First-principles data

According to r2SCAN, a magnesium–nitrogen defect pair (Mg(Si)–N(C)) in 4H-SiC (P63mc) (4H polytype, charge -1, Cs symmetry, local vibrational mode: the 2nd highest of 2, in a phonon gap) (remark: its lab check passed, but had no case like this) has an isotopic shift in harmonic frequency on replacing the defect's ¹⁴N with ¹⁵N of -8.0 cm^-1.

At the r2SCAN level, an oxygen–zinc defect pair (O(P)–Zn(Ga)) in zinc-blende GaP (F-43m) (charge 0, C3v symmetry, local vibrational mode: the highest of 2, 2-fold degenerate) (remark: may lie within the host's longitudinal optical band) shows a change in harmonic vibrational frequency upon ¹⁸O labeling of the ¹⁶O atom of the defect of -15.9 cm^-1.

According to r2SCAN, a fluorine–hydrogen defect pair (F(i)–H(i)) in c-In2O3 (charge 0, C1 symmetry, local vibrational mode: the 3rd highest of 6, a bend or wag of H across its bond to O) has a change in harmonic vibrational frequency on ¹⁸O labelling of one ¹⁶O lying 0.98 Å from the H of the defect of -1.9 cm^-1.

At the r2SCAN level, C on O's site next to Si on Zr's site in monoclinic ZrO2 (P21/c) (charge +2, at a 3-fold site of O, C1 symmetry, local vibrational mode: the 2nd highest of 2) (remark: its lab check passed, but had no case like this) shows a harmonic vibrational frequency shift on substituting ¹³C for the defect's ¹²C of -17.5 cm^-1, a harmonic vibrational frequency shift on substituting ³⁰Si for the defect's ²⁸Si of -1.4 cm^-1 and a change in harmonic vibrational frequency on ¹⁸O labelling of one ¹⁶O lying 1.42 Å from the C of the defect of -12.4 cm^-1.